Computed values

DFT (LDA) gives an anatase cell of 16 TiO2 units with 1 Zn and 1 W occupying Ti positions (lowest arrangement found, stress-free) (remark: the same calculation in r2SCAN+rVV10 missed its lab check; these methods wrongly put other TiO2 phases below rutile) an energy relative to rutile of 4.9 meV per formula unit.
rev-vdW-DF2//r2SCAN+rVV10 gives SiH(NMe2)3 adsorbed on bare GaAs(110) (coverage 0.74 per nm², intact) (remark: the same calculation in r2SCAN+rVV10 missed its lab check) an adsorbate binding energy Eb (more negative = stronger binding) of -0.76 eV.
optB86b-vdW on r2SCAN geometries gives magnesium diffusion by exchange with a vacancy in NbAl3 (niobium trialuminide) (I4/mmm) (on Al's site, paired with a vacancy of Al) (remark: not checked against measurements; activation energies built on it missed their lab check) a migration energy in the (001) plane of 0.93 eV, an upper bound on the 3D migration barrier of 1.32 eV and a highest transition-state energy among the impurity hops, referenced to the ground-state impurity–vacancy complex of 0.76 eV.
HSE06 on r2SCAN+rVV10 geometries gives antipolar orthorhombic Pbca HfO2 with a barium cation fraction of 6.25% and a compensating oxygen-vacancy concentration of 3.12% of O sites (clamped to the polar phase's (111) plane at -2% biaxial strain, in its own lowest orientation, one quasi-random Hf30Ba2O62 cell) (remark: not checked against measurements) an offset of the highest occupied level from that of the polar Pca2_1 film, aligned at the anions of -0.12 eV and a conduction-band offset relative to the polar Pca21 film (anion-aligned) of 0.16 eV.
HISS gives interstitial Si near the interface of SiO2 on Si(001) (model 3) (5.4 Å into the Si from interface 1, bonded to 4 Si at charge +2, bonded to 4 Si at charge -1, Fermi level at the VBM of Si, against Si) (remark: one site in one model; its depth differs with its charge; not checked against measurements) a formation energy (q = +2) of 3.07 eV and a formation energy (q = +1) of 3.81 eV.
TASK on r2SCAN geometries gives the β polymorph of Ga2O3 (C2/m) with 6.3×10²⁰ vanadium atoms per cm³ in place of 1.67% of its gallium atoms (periodic array of neutral dopants, site beside 6 O, at the undoped r2SCAN lattice, no spin-orbit coupling) (remark: not checked against measurements) a total magnetization per dopant atom of 2 μB, an on-site magnetic moment of vanadium of 1.98 μB and a mag. moment on the atoms bonded to V of -0.16 μB.
r2SCAN+rVV10 predicts that gadolinium-doped tetragonal HfO2 (space group P42/nmc) with Gd on 6.25% of its cation sites and compensating vacancies on 1.56% of its O sites (clamped to the polar phase's (001) plane at -1% biaxial strain, in its own lowest orientation, one quasi-random Hf30Gd2O63 cell) (remark: the tetragonal cell is distorted, and is tetragonal only on average) has an effective coordination number of Gd of 7.6 and a mean Gd bond length of 2.336 Å.
RPBE on r2SCAN geometries gives Mg(i) migration in TiB2 (titanium diboride) (P6/mmm) (remark: not checked against measurements) a migration energy in the (001) plane of 0.72 eV, a migration energy for three-dimensional diffusion of 1.49 eV, an energy of the true interstitial relative to the lowest-energy configuration, in which it occupies a host site of 0.27 eV and a migration barrier for purely interstitial diffusion, without occupying a host lattice site of 0.45 eV.
PBEsol on HSE06 geometries gives the oxygen vacancy (V(O)) in zircon-type ZrSiO4 (charge +1, spin 1/2, about Cs symmetry) (remark: this charge is never the stable one) a total spin population on the O atoms of 0.35 electrons, a total spin population on the Si atoms of 0.49 electrons and a total spin population on the Zr atoms of 0.16 electrons.
RPBE on r2SCAN geometries predicts that cobalt diffusion by exchange with a vacancy in AlOs (Pm-3m) (on Al's site, paired with a vacancy of Al) (remark: in the lowest pair an atom of Os has filled the Al vacancy and left its own site empty) has a μ(Co) in the lowest-energy state of 0.95 μB.
LAK on r2SCAN geometries gives an O atom (bonded to 2 In and 1 Zn; 3.62 Å from the defect) at an O vacancy holding one H (charge -1; as H on metal; the missing O was bonded to 3 In; nearest metals In at 2.1 Å, In at 2.2 Å, In at 2.3 Å, Zn at 3.1 Å and Zn at 3.2 Å) in amorphous indium zinc oxide with an atomic In:Zn ratio of 1:1 (remark: such values missed their lab check; a learned potential made the glass; it may ionize in a larger cell; metals trap two of the electrons, and in HSE06 such forms are almost never as stable as charge +1) a ¹⁷O NMR quadrupolar coupling parameter C_Q of 3.35 MHz.
r2SCAN+rVV10 on r2SCAN geometries gives amorphous GeS2 with one added Rh atom (charge +3, Fermi level at mid-gap, mean over cells' lowest sites) (remark: not checked against measurements; a learned potential made the glass; the guest binds to a flaw of the glass in some cells; charge or spin leaves the guest in some cells; an electronic state is unsure; the glass settled further in some cells) an incorporation energy with respect to bulk Rh of 2.91 eV and a solution energy referenced to the isolated Rh atom of -2.88 eV.
DFT (r2SCAN) predicts that a Ga vacancy with added 3 H near the interface of Al2SiO5 on GaN(0001) (3.5 Å into the GaN from interface 1, the Ga face, (0001), of GaN against Al2SiO5) (remark: one site in one model; the defect moves or rebonds away from this site; includes a wider rearrangement of the stack; an unsure charge correction; its depth differs with its charge; not checked against measurements) has a total detachment energy of 3 H to free atoms at unchanged charge state +4 of 10.59 eV, a total detachment energy of 3 H to free atoms at unchanged charge state +3 of 9.70 eV, a total detachment energy of 3 H to free atoms at unchanged charge state +2 of 9.51 eV and an E_bind (positive = bound) referenced to 3 H atoms in vacuum, EF = EV of GaN of 11.89 eV.
DD-r2SCAN gives sulfur incorporated on the antimony sublattice (S(Sb)) in GaSb (gallium(III) antimonide) (in its lowest form at each charge) (remark: not checked against measurements) an elastic dipole P at charge +1, Fermi level at the valence band maximum, with Pij = P δij (positive for expansion of the host) of -4.1 eV.
DFT (r2SCAN) gives S on O's site in β-Ga2O3 (C2/m) (on the O site with 3 Ga neighbours at a mean 1.91 Å, net spin 1 μB at charge +1 and 0 μB at charge 0) (remark: one charge is never the lowest (negative U); such energies were too low in their lab check) an Eem for electron capture at q = +1 (vertical, if radiative) of 1.79 eV.
RPBE on rescaled rev-vdW-DF2 geometries gives N absorbed interstitially below the ferromagnetic Ni(111) surface (the most weakly bound atom of an adsorbed layer of 4.2 N atoms/nm² (2 per cell), with the others left on the surface, most stable site up to 2.15 Å deep) (remark: the same calculation in rev-vdW-DF2 missed its lab check on pure metals) an E − E(N on surface) of 0.68 eV.
a collision-limit estimate on PBE0-D3(BJ) predicts that the gas-phase reaction In(NMe2)(OiPr)2 → In(OiPr)2 + NMe2 (remark: not checked against measurements) has an upper-limit estimate of log10(k∞ / s⁻¹) at T = 300 °C of 0.9.
RPBE on rescaled r2SCAN geometries predicts that He bound to the Zr vacancy in ZrN (zirconium mononitride) (Fm-3m) (He next to 6 N) (remark: not checked against measurements) has a vacancy trapping energy of interstitial helium neglecting zero-point energy (positive when trapping is favorable) of 3.31 eV and a He–vacancy binding energy (relative to interstitial He, positive for attraction, with r2SCAN ZPE correction) of 3.36 eV.
rev-vdW-DF2//r2SCAN+rVV10 predicts that the reaction Cl* + H* → HCl(g) (recombinative desorption) at neighbouring atoms of two dimers in one row (Ge-Cl and Ge-H) on otherwise H-covered Ge(001)-(2×1) with an in-plane strain of −1.5% (2.48 nm² cell) (remark: r2SCAN+rVV10 missed its lab check on barriers; no saddle was found) has an activation energy of 1.91 eV and an energetic span of the reaction path, desorption included (largest rise from any state to a later one) of 1.91 eV.
harmonic transition-state theory on RPBE//rev-vdW-DF2 predicts that the reaction Zr(C2H5)CpCl2* → Zr(C2H4)CpCl2* + H* on Al-terminated D023-ZrAl3(110) (remark: a bond is so stretched that an adsorbate may be little more than its pieces; the barrier may be too low, as DFT didn't follow the whole path; the barrier may be far too high, as the path may not begin at the reactant's lowest pose) has a log10(k1/s⁻¹), forward step, T = 200 °C of 3.9, a log10(k1/s⁻¹), forward step, T = 300 °C of 5.5 and a log10(k1/s⁻¹), forward step, T = 400 °C of 6.6.
RPBE//r2SCAN+rVV10 predicts that the ligand transfer Cl* + Htfac → tfac* + HCl (tfac = trifluoroacetylacetonate), which hands tfac to a top Hf atom (originally bonded to 4 O and 3 Cl) on chlorinated m-HfO2(-111) with 9.2 Cl/nm² (1.31 nm² cell) (remark: r2SCAN+rVV10 missed its lab check on barriers; a far lower form of the product probably exists; a higher saddle may lie on the way; a lower path may exist; includes the strain of a crowded layer) has a reverse barrier from the adsorbed products of 0.66 eV.
r2SCAN+rVV10 gives one Se atom on free-standing monolayer h-BN with a mono-H-terminated tetravacancy (one N and its three neighbours removed, 6 terminated rim atoms) (remark: r2SCAN+rVV10 missed the one such barrier measured) a transition-state energy ETS for penetration (isolated-atom reference) of 0.90 eV and a transition-state energy for passing through, relative to an adatom on the pristine sheet of 1.35 eV.
rev-vdW-DF2 predicts that the band of the symmetric Ru-F stretch of F bonded to three Ru (2 modes per cell) at the reacting site after the step WF5* → WF4* + F* (earlier: WF6 dissociates at its bond to F) on uncovered (0001) face of ruthenium (1.0 nm² cell) (remark: such values missed their lab check in r2SCAN+rVV10; the product may have lower forms) has an intensity-weighted band centre (harmonic) of 375 1/cm.
ωB97M-V/SMD//B3LYP-D4 predicts that the aqueous cleavage of the Hf-O bond of Hf(OH)3-OY(OH)2(H2O) (a cluster model of doped or mixed HfO2) by water (3 further explicit waters, in pure water, hydrolysis) (remark: this method missed its lab check; the change with temperature is unreliable; the metal has fewer neighbors than in many solids, so may react far more easily than its film; the metal may hold too few waters; ωB97M-V's barriers on metals are below measured ones; forms with a further bridge, which can be much lower, were left out) has a Gibbs free energy barrier at 80 °C (largest rise from the reactants or any preceding minimum) of 41.5 kJ mol⁻¹, a decadic logarithm of the Eyring–Polanyi rate per bond in s⁻¹ at 80 °C in neat water of 6.7, a Gibbs free energy barrier at 160 °C (largest rise from the reactants or any preceding minimum) of 40.7 kJ mol⁻¹ and a decadic logarithm of the Eyring–Polanyi rate per bond in s⁻¹ at 160 °C in neat water of 8.0.
r2SCAN+rVV10 gives a gain peak (mostly the antisymmetric deformation of CH3 bonded to N; the lower in wavenumber of 2 such) in the infrared difference spectrum (after less before, reacting groups only, field normal to the surface, 20 cm-1 line width) of the step SiMe3(NMe2) → SiMe3* + NMe2* on uncovered (111) face of aluminum (1.1 nm² cell) (remark: such values missed their lab check in r2SCAN+rVV10; the product may have lower forms) a harmonic vibrational wavenumber ν̃ of 1451 1/cm.
hybrid DFT (HSE06) gives the fluorine–magnesium complex (F(O)–Mg(Al)) in α-aluminium oxide (charge +1, spin 1/2, about C1 symmetry, nucleus: Mg with 1 F at 1.93 Å and 5 O at 1.93 to 2.22 Å, part of the defect, 2.22 Å from the atom with the most spin) (remark: HSE06, which gave the structure, may spread the hole too far; the isotropic part lacks core polarization) an isotropic HFCC of magnesium-25 of 2.48 MHz and an anisotropic ²⁵Mg hyperfine coupling constant b (A∥ = a + 2b) of -0.55 MHz.
DFT (r2SCAN) gives ZnS (zinc(II) sulfide) (F-43m) (in shear on (111) along [11-2], other stresses relaxed) a linear-elastic shear modulus of 26.9 GPa.
DFT-PBEsol predicts that the band of the antisymmetric deformation of CH3 bonded to N (4 modes per cell) at the reacting site after the step Si-H* + Mo(NtBu)2(NMe2)2 → Si-Mo(NtBu)2(NMe2)* + HNMe2 on Si(100)-(2×1), with one H on each dimer atom (1.2 nm² cell) (remark: not checked against measurements; the product may have lower forms) has an IR intensity per cell with the field normal to the surface of 2.6 km/mol.
optB88-vdW//rev-vdW-DF2 gives the reaction Al(N(CH3)2)Cl* → Al(N(CH3)2)* + Cl* on Al/Cu-terminated η2-CuAl(001) (axes b < c < a) (remark: the same calculation in rev-vdW-DF2 missed its lab check) a barrier height from the adsorbed reactant to the transition state of 0.66 eV.
LAK on r2SCAN geometries predicts that a Ga atom (bonded to 4 O; 3.01 Å from the defect) at an O vacancy holding one H (charge +1; as H on metal; the missing O was bonded to 3 Ga; nearest metals Ga at 1.6 Å, Ga at 1.9 Å, Ga at 3.0 Å, Ga at 3.2 Å and Ga at 3.6 Å) in amorphous Ga-Zn oxide (Ga:Zn = 5:1) (remark: such values missed their lab check; a learned potential made the glass; includes a lasting rearrangement of the glass) has a C_Q (e²qQ/h) of ⁷¹Ga of 14.9 MHz.
rev-vdW-DF2 gives Ir(100) with an adlayer of B atoms (1.19 nm² cell) (remark: the surface itself rearranges; lies above a mixture of thinner and denser layers in rev-vdW-DF2) a work function Φ at 13.4 nm⁻² of 5.22 eV and an average Bader charge per adsorbate at a coverage of 13.4 nm⁻² of 0.35 e.
HSE06 on r2SCAN geometries gives a Ga atom (bonded to 4 O; 2.32 Å from the defect) at interstitial H (charge -1; as a hydroxyl; nearest metals Ga at 2.3 Å, Ga at 2.4 Å, In at 2.7 Å, In at 2.8 Å and In at 3.0 Å) in amorphous InGaZnO_x (In/Ga/Zn molar ratio 2/3/1) (remark: such values missed their lab check; a learned potential made the glass; metals trap two of the electrons, and in HSE06 such forms are almost never as stable as charge +1; includes a lasting rearrangement of the glass) a C_Q (e²qQ/h) of ⁷¹Ga of 7.9 MHz.